Relaxed structures from a DFT study of these cases:
- the V-N pair (V on Cu's site and interstitial N) in Cu (Fm-3m); 108-site supercell
- V on Cu's site in Cu (Fm-3m); 108-site supercell
- interstitial N in Cu (Fm-3m); 108-site supercell

They can include metastable forms, forms that only their symmetry keeps from distorting, and reference structures, such as a clean host or a free molecule. Many lattices were held, and may come from another functional. Learned potentials proposed many of the starting structures, and made any amorphous part.

A supercell with V in place of Cu and interstitial N (107 Cu, 1 N and 1 V atoms, net moment 0.9 μB), relaxed in r2SCAN:
109
Lattice="0 0 10.7158 10.7158 0 0 0 10.7158 0" pbc="T T T"
N 7.144 0 1.682
Cu 1.786 0 1.782
Cu 5.197 0 1.812
Cu 9.091 0 1.812
Cu 0.034 1.818 1.792
Cu 3.538 1.818 1.792
Cu 7.144 1.947 1.812
Cu 1.786 3.589 1.792
Cu 5.326 3.606 1.792
Cu 8.962 3.606 1.792
Cu 0.017 5.358 1.792
Cu 3.555 5.358 1.792
Cu 7.144 5.358 1.782
Cu 1.786 7.127 1.792
Cu 5.326 7.11 1.792
Cu 8.962 7.11 1.792
Cu 7.144 8.769 1.812
Cu 0.034 8.898 1.792
Cu 3.538 8.898 1.792
Cu 0.032 0 3.597
Cu 3.54 0 3.597
Cu 1.786 1.799 3.593
Cu 5.324 1.82 3.597
Cu 8.964 1.82 3.597
Cu 0.013 3.585 3.589
Cu 3.558 3.585 3.589
Cu 7.144 3.604 3.597
Cu 1.786 5.358 3.586
Cu 5.344 5.358 3.593
Cu 8.943 5.358 3.593
Cu 0.013 7.13 3.589
Cu 3.558 7.13 3.589
Cu 7.144 7.112 3.597
Cu 1.786 8.916 3.593
Cu 5.324 8.896 3.597
Cu 8.964 8.896 3.597
Cu 7.144 0 3.651
Cu 1.786 0 5.363
Cu 5.346 0 5.36
Cu 8.942 0 5.36
Cu 0.008 1.795 5.373
Cu 3.564 1.795 5.373
Cu 7.144 1.798 5.36
Cu 1.786 3.579 5.369
Cu 5.349 3.58 5.373
Cu 8.939 3.58 5.373
Cu 0.007 5.358 5.369
Cu 3.565 5.358 5.369
Cu 7.144 5.358 5.363
Cu 1.786 7.137 5.369
Cu 5.349 7.136 5.373
Cu 8.939 7.136 5.373
Cu 0.008 8.921 5.373
Cu 3.564 8.921 5.373
Cu 7.144 8.918 5.36
Cu 0.017 0 7.126
Cu 3.555 0 7.126
Cu 1.786 1.793 7.137
Cu 5.353 1.791 7.141
Cu 8.935 1.791 7.141
Cu 0.006 3.578 7.141
Cu 3.566 3.578 7.141
Cu 7.144 3.589 7.126
Cu 1.786 5.358 7.141
Cu 5.35 5.358 7.137
Cu 8.937 5.358 7.137
Cu 0.006 7.137 7.141
Cu 3.566 7.137 7.141
Cu 7.144 7.127 7.126
Cu 1.786 8.922 7.137
Cu 5.353 8.925 7.141
Cu 8.935 8.925 7.141
Cu 7.144 0 7.156
Cu 1.786 0 8.913
Cu 5.311 0 8.902
Cu 8.976 0 8.902
Cu 0.02 1.8 8.907
Cu 3.552 1.8 8.907
Cu 7.144 1.833 8.902
Cu 1.786 3.582 8.919
Cu 5.344 3.592 8.907
Cu 8.944 3.592 8.907
Cu 0.01 5.358 8.919
Cu 3.562 5.358 8.919
Cu 7.144 5.358 8.913
Cu 1.786 7.134 8.919
Cu 5.344 7.124 8.907
Cu 8.944 7.124 8.907
Cu 0.02 8.916 8.907
Cu 3.552 8.916 8.907
Cu 7.144 8.883 8.902
V 7.144 0 10.64
Cu 0.019 0 10.695
Cu 3.553 0 10.695
Cu 1.786 1.795 10.704
Cu 5.31 1.834 10.68
Cu 8.978 1.834 10.68
Cu 0.02 3.592 10.707
Cu 3.552 3.592 10.707
Cu 7.144 3.591 10.695
Cu 1.786 5.358 10.708
Cu 5.349 5.358 10.704
Cu 8.939 5.358 10.704
Cu 0.02 7.123 10.707
Cu 3.552 7.123 10.707
Cu 7.144 7.125 10.695
Cu 1.786 8.921 10.704
Cu 5.31 8.882 10.68
Cu 8.978 8.882 10.68

A supercell with V in place of Cu and interstitial N (107 Cu, 1 N and 1 V atoms, net moment 2.1 μB), relaxed in r2SCAN:
109
Lattice="0 0 10.7158 10.7158 0 0 0 10.7158 0" pbc="T T T"
N 8.885 8.975 1.741
Cu 1.805 0.019 1.785
Cu 5.309 0.018 1.813
Cu 8.98 0.164 1.836
Cu 0.039 1.832 1.793
Cu 3.563 1.802 1.79
Cu 7.126 1.835 1.813
Cu 1.798 3.582 1.789
Cu 5.341 3.581 1.79
Cu 8.937 3.584 1.794
Cu 0.021 5.339 1.79
Cu 3.562 5.346 1.789
Cu 7.125 5.339 1.785
Cu 8.935 7.034 1.791
Cu 1.805 7.123 1.79
Cu 5.312 7.105 1.793
Cu 0.11 8.925 1.791
Cu 3.56 8.922 1.794
Cu 6.98 8.88 1.836
Cu 0.038 0.028 3.61
Cu 3.557 0.015 3.596
Cu 7.116 0.028 3.592
Cu 1.798 1.802 3.584
Cu 5.341 1.802 3.586
Cu 8.937 1.832 3.611
Cu 0.019 3.58 3.591
Cu 3.57 3.574 3.582
Cu 7.129 3.587 3.596
Cu 1.796 5.348 3.583
Cu 5.341 5.346 3.584
Cu 8.934 5.339 3.593
Cu 0.027 7.117 3.598
Cu 3.564 7.125 3.591
Cu 7.116 7.106 3.61
Cu 1.805 8.926 3.593
Cu 5.312 8.923 3.611
Cu 8.935 8.925 3.682
Cu 1.796 0.008 5.367
Cu 5.347 0.009 5.369
Cu 8.929 0.019 5.377
Cu 0.013 1.802 5.37
Cu 3.57 1.797 5.368
Cu 7.135 1.797 5.369
Cu 1.796 3.574 5.368
Cu 5.347 3.574 5.368
Cu 8.933 3.582 5.37
Cu 0.011 5.348 5.368
Cu 3.57 5.348 5.368
Cu 7.136 5.348 5.367
Cu 1.796 7.133 5.368
Cu 5.341 7.131 5.37
Cu 8.934 7.123 5.377
Cu 0.021 8.926 5.377
Cu 3.562 8.927 5.37
Cu 7.125 8.931 5.377
Cu 0.024 0.015 7.129
Cu 3.562 0.007 7.134
Cu 7.133 0.011 7.149
Cu 1.796 1.797 7.142
Cu 5.347 1.797 7.14
Cu 8.934 1.802 7.135
Cu 0.01 3.574 7.142
Cu 3.571 3.573 7.143
Cu 7.137 3.582 7.134
Cu 1.796 5.348 7.142
Cu 5.347 5.348 7.142
Cu 8.933 5.346 7.134
Cu 0.019 7.125 7.136
Cu 3.57 7.134 7.142
Cu 7.129 7.119 7.129
Cu 1.798 8.927 7.134
Cu 5.341 8.926 7.135
Cu 8.937 8.922 7.132
Cu 1.797 0.009 8.919
Cu 5.33 0.004 8.902
Cu 8.957 0.018 8.881
Cu 0.014 1.802 8.913
Cu 3.568 1.797 8.919
Cu 7.14 1.814 8.902
Cu 1.796 3.574 8.919
Cu 5.347 3.576 8.919
Cu 8.934 3.581 8.913
Cu 0.013 5.346 8.913
Cu 3.57 5.348 8.919
Cu 7.135 5.347 8.919
Cu 1.798 7.131 8.913
Cu 5.341 7.13 8.913
Cu 8.937 7.105 8.884
Cu 0.039 8.923 8.884
Cu 3.563 8.926 8.913
Cu 7.126 8.903 8.881
Cu 8.98 8.88 10.552
Cu 0.02 0.028 10.688
Cu 3.577 0.011 10.705
V 7.127 0.017 10.699
Cu 1.797 1.797 10.707
Cu 5.33 1.814 10.712
Cu 8.957 1.835 10.698
Cu 0.024 3.587 10.701
Cu 3.562 3.582 10.709
Cu 7.133 3.567 10.705
Cu 1.796 5.348 10.708
Cu 5.347 5.347 10.707
Cu 8.929 5.339 10.697
Cu 0.038 7.106 10.688
Cu 3.557 7.119 10.701
Cu 7.116 7.124 10.688
Cu 1.805 8.931 10.697
Cu 5.309 8.903 10.698

A supercell with V in place of Cu and interstitial N (107 Cu, 1 N and 1 V atoms, net moment 2 μB), relaxed in r2SCAN:
109
Lattice="0 0 10.7158 10.7158 0 0 0 10.7158 0" pbc="T T T"
V 7.174 0 0.027
Cu 10.682 0 0.026
Cu 1.76 1.809 0.028
Cu 5.363 1.835 0.027
Cu 8.953 1.822 0.015
Cu 0.002 3.594 0.008
Cu 3.562 3.604 0.02
Cu 7.154 3.579 0.006
Cu 1.775 5.358 0.014
Cu 5.37 5.358 0.012
Cu 8.93 5.358 0.006
Cu 0.002 7.121 0.008
Cu 3.562 7.111 0.02
Cu 7.154 7.137 0.006
Cu 1.76 8.907 0.028
Cu 5.363 8.881 0.027
Cu 8.953 8.894 0.015
Cu 3.589 0 0.118
Cu 1.768 0 1.809
Cu 5.358 0 1.832
Cu 8.957 0 1.826
Cu 3.566 1.808 1.815
Cu 7.153 1.818 1.818
Cu 10.715 1.8 1.804
Cu 1.78 3.586 1.799
Cu 5.36 3.591 1.802
Cu 8.935 3.587 1.799
Cu 3.57 5.358 1.798
Cu 7.151 5.358 1.793
Cu 10.711 5.358 1.798
Cu 1.78 7.13 1.799
Cu 5.36 7.125 1.802
Cu 8.935 7.129 1.799
Cu 3.566 8.908 1.815
Cu 7.153 8.897 1.818
Cu 10.715 8.915 1.804
Cu 0.006 0 3.588
Cu 3.562 0 3.587
Cu 7.155 0 3.565
Cu 1.775 1.802 3.576
Cu 5.365 1.806 3.578
Cu 8.936 1.799 3.579
Cu 3.569 3.584 3.574
Cu 7.151 3.592 3.583
Cu 10.712 3.583 3.575
Cu 1.78 5.358 3.574
Cu 5.36 5.358 3.577
Cu 8.933 5.358 3.576
Cu 3.569 7.132 3.574
Cu 7.151 7.124 3.583
Cu 10.712 7.133 3.575
Cu 1.775 8.914 3.576
Cu 5.365 8.91 3.578
Cu 8.936 8.917 3.579
Cu 1.771 0 5.338
Cu 5.38 0 5.329
Cu 8.928 0 5.345
Cu 3.569 1.809 5.333
Cu 7.155 1.793 5.347
Cu 10.71 1.798 5.347
Cu 1.78 3.585 5.349
Cu 5.363 3.585 5.349
Cu 3.57 5.358 5.347
Cu 1.78 7.131 5.349
Cu 5.363 7.131 5.349
Cu 3.569 8.906 5.333
Cu 7.155 8.922 5.347
Cu 10.71 8.918 5.347
Cu 8.933 3.583 5.35
Cu 7.152 5.358 5.352
Cu 10.711 5.358 5.35
Cu 8.933 7.133 5.35
Cu 3.578 0 7.008
Cu 7.17 0 7.127
Cu 10.697 0 7.106
Cu 1.759 1.815 7.114
Cu 5.38 1.817 7.11
Cu 8.936 1.805 7.123
Cu 3.57 3.598 7.121
Cu 7.154 3.59 7.127
Cu 10.709 3.586 7.133
Cu 1.774 5.358 7.128
Cu 5.368 5.358 7.127
Cu 8.932 5.358 7.135
Cu 3.57 7.118 7.121
Cu 7.154 7.126 7.127
Cu 10.709 7.129 7.133
Cu 1.759 8.901 7.114
Cu 5.38 8.899 7.11
Cu 8.936 8.911 7.123
Cu 1.633 0 8.928
N 3.533 0 8.912
Cu 5.456 0 8.906
Cu 8.966 0 8.908
Cu 7.167 1.819 8.91
Cu 10.694 1.818 8.925
Cu 3.562 1.917 8.929
Cu 1.763 3.601 8.927
Cu 5.371 3.601 8.922
Cu 8.931 3.587 8.925
Cu 3.568 5.358 8.927
Cu 7.152 5.358 8.929
Cu 10.705 5.358 8.927
Cu 1.763 7.114 8.927
Cu 5.371 7.114 8.922
Cu 8.931 7.129 8.925
Cu 3.562 8.798 8.929
Cu 7.167 8.897 8.91
Cu 10.694 8.898 8.925
